a-SiO2 functionalized with OH at 4.1 groups/nm², Sn atom (in Br2Sn; bonded to 2 Br, and to 2 O of the surface) of the adsorbed product of the step O-H* + O-SnBr3* → (O)2SnBr2* + HBr (earlier: SnBr4 binds at O-H and loses Br as HBr), at a coverage of 0.69/nm² / r²SCAN+rVV10 (remark: one small patch, and a learned potential made the glass; the surface is metastable, as it has a lower form; the product may have lower forms) / interatomic distance between bonded Sn and Br atoms: 2.43 Å / shortest Sn(adsorbate)–O(surface) bond length: 1.95 Å / d_max(Sn–O) to the surface: 1.97 Å / z coordinate relative to the highest non-hydrogen atom of the slab without adsorbate: 0.9 Å